Calculated properties

compound & system & method & result \\
\hline
α-cristobalite SiO2(101) with 4.9 single silanols per nm² & reaction O-Ge(OMe)3* + Te(SiMe3)2 → O-Ge(OMe)2(Te(SiMe3))* + SiMe3(OMe) (ligand swap with a co-reactant; following O-H* + Ge(OMe)4 → O-Ge(OMe)3* + MeOH; the grafted Ge is bonded to one O of the surface), 1.63 nm² cell & HSE06-D3(BJ)//r2SCAN+rVV10 & lowest unoccupied level of the slab (after the step, with any gaseous product gone, relative to vacuum) -1.63 eV \\
aluminum nitride (AlN) & aluminum-site sodium, charge 0, spin 1, about Cs symmetry, nucleus: Al with 4 N at 1.87 to 1.89 Å, 1.89 Å from the atom with the most spin, mean of 2 alike & HSE06 & quadrupole coupling eQVzz/h of ²⁷Al 4.33 MHz; field-gradient asymmetry η 0.67; net spin on the atom (in its Voronoi cell) -0.003 electrons; net s spin on the atom (in its PAW sphere) -0.003 electrons; net p spin on the atom (in its PAW sphere) -0.006 electrons; net d spin on the atom (in its PAW sphere) 0.004 electrons \\